Calculated properties

Calculations on the aqueous conversion of [InCl(OH)(H2O)4]⁺ (octahedral, singlet) to [InCl(OH)(H2O)5]⁺ (pentagonal bipyramidal, singlet) (equation balanced using liquid H2O) with ωB97M-V/SMD//B3LYP-D4 with 12 explicit outer waters and a learned potential's vibrations (remark: not checked against measurements; unsure by about 10 kJ/mol) yield a standard-state Gibbs free energy change (25 °C) of 36.0 kJ mol⁻¹.

With ωB97M-V/SMD//B3LYP-D4 with no outer waters, we obtain for the aqueous conversion of [Co(C2H8N2)2(H2O)2]²⁺ (octahedral, quartet, ligand bound by 4 amine N) to [Co(C2H8N2)2(H2O)]²⁺ (square pyramidal, doublet, ligand bound by 4 amine N) (balanced by liquid water; ligand, in any protonation state: ethylenediamine) (remark: not checked against measurements) a standard-state Gibbs free energy change (25 °C) of 19.4 kJ mol⁻¹.

Calculations on the aqueous conversion of [Hf(HO2)(O2)(OH)3(H2O)]²⁻ (distorted pentagonal bipyramidal, singlet, ligand bound by 3 O, protonated at O) to [Hf(HO2)(O2)(OH)3]²⁻ (trigonal prismatic, singlet, ligand bound by 3 O, protonated at O) (balanced by liquid water; ligand, in any protonation state: peroxide) with PBE0-D3(BJ)/SMD//B3LYP-D4 with no outer waters (remark: not checked against measurements) yield a standard-state Gibbs free energy change (25 °C) of -10.4 kJ mol⁻¹.

Calculations on the aqueous conversion of [Sn(C2H3N3)(OH)(H2O)2]⁺ (seesaw, singlet, ligand bound by 1 ring N, protonated at ring N) to [Sn(C2H3N3)(OH)(H2O)3]⁺ (square pyramidal, singlet, ligand bound by 1 ring N, protonated at ring N) (balanced by liquid water; ligand, in any protonation state: 1,2,4-triazole) with ωB97M-V/SMD//B3LYP-D4 with 12 explicit outer waters and a learned potential's vibrations (remark: not checked against measurements; unsure by about 10 kJ/mol) yield a standard-state Gibbs free energy change (25 °C) of 2.0 kJ mol⁻¹.

With LC-ωPBE-D3(BJ)/SMD//B3LYP-D4 with no outer waters, we obtain for the aqueous conversion of [As(C6H4O2)(OH)4]⁻ (octahedral, singlet, ligand bound by 2 phenolic O) to [AsO2(C6H5O2)(OH)]⁻ (tetrahedral, singlet, ligand bound by 1 phenolic O, protonated at phenolic O) (balanced by liquid water; ligand, in any protonation state: catecholate) (remark: not checked against measurements) a standard-state Gibbs free energy change (25 °C) of 10.9 kJ mol⁻¹.

With r²SCAN-D4/SMD//B3LYP-D4 with no outer waters, we obtain for the aqueous conversion of [Cu(C5HF6O2)(H2O)2] (distorted tetrahedral, singlet, ligand bound by 2 carbonyl O) to [Cu(C5HF6O2)(H2O)] (T-shaped, singlet, ligand bound by 2 carbonyl O) (balanced by liquid water; ligand, in any protonation state: hexafluoroacetylacetonate) (remark: not checked against measurements) a standard-state Gibbs free energy change (25 °C) of -3.0 kJ mol⁻¹.

Calculations on the aqueous conversion of [CoF3(H2O)3] (octahedral, singlet) to [CoF3(H2O)3] (octahedral, quintet) with LC-ωPBE-D3(BJ)/SMD//B3LYP-D4 with no outer waters (remark: not checked against measurements) yield a standard-state Gibbs free energy change (25 °C) of -19.8 kJ mol⁻¹.

Calculations on the aqueous conversion of [In(C3H4N2)(H2O)5]³⁺ (octahedral, singlet, ligand bound by 1 ring N, protonated at ring N) to [In(C3H4N2)(H2O)6]³⁺ (pentagonal bipyramidal, singlet, ligand bound by 1 ring N, protonated at ring N) (balanced by liquid water; ligand, in any protonation state: pyrazole) with LC-ωPBE-D3(BJ)/SMD//B3LYP-D4 with no outer waters (remark: not checked against measurements; a structure keeps a stray imaginary mode) yield a standard-state Gibbs free energy change (25 °C) of 25.4 kJ mol⁻¹.

Calculations on the aqueous conversion of [Pb(HO2)(OH)(H2O)2] (distorted seesaw, singlet, ligand bound by 1 O, protonated at O) to [Pb(H2O2)(OH)2] (trigonal pyramidal, singlet, ligand bound by 1 OH, protonated at O and coordinated O) (balanced by liquid water; ligand, in any protonation state: peroxide) with LC-ωPBE-D3(BJ)/SMD//B3LYP-D4 with no outer waters (remark: not checked against measurements) yield a standard-state Gibbs free energy change (25 °C) of -4.7 kJ mol⁻¹.

With PBE0-D3(BJ)/SMD//B3LYP-D4 with no outer waters, we obtain for the aqueous conversion of [NiF2(OH)(H2O)3]⁻ (distorted octahedral, triplet) to [NiF2(OH)(H2O)2]⁻ (square pyramidal, triplet) (equation balanced using liquid H2O) (remark: not checked against measurements) a standard-state Gibbs free energy change (25 °C) of 0.2 kJ mol⁻¹.

Calculations on the aqueous conversion of [Mn(NH2OH)2(H2O)4]²⁺ (octahedral, sextet, ligand bound by 1 O on N and 1 amine N, protonated at O on N and amine N) to [Mn(NH2OH)2(H2O)4]²⁺ (octahedral, sextet, ligand bound by 2 O on N, protonated at amine N ×2) (ligand, in any protonation state: hydroxylamine) with r²SCAN-D4/SMD//B3LYP-D4 with no outer waters (remark: not checked against measurements) yield a standard-state Gibbs free energy change (25 °C) of 7.4 kJ mol⁻¹.

With PBE0-D3(BJ)/SMD//B3LYP-D4 with no outer waters, we obtain for the aqueous conversion of [Bi(NH3)(OH)(H2O)5]²⁺ (distorted pentagonal bipyramidal, singlet) to [Bi(NH3)(OH)(H2O)3]²⁺ (square pyramidal, singlet) (balanced by liquid water) (remark: not checked against measurements) a standard-state Gibbs free energy change (25 °C) of -11.7 kJ mol⁻¹.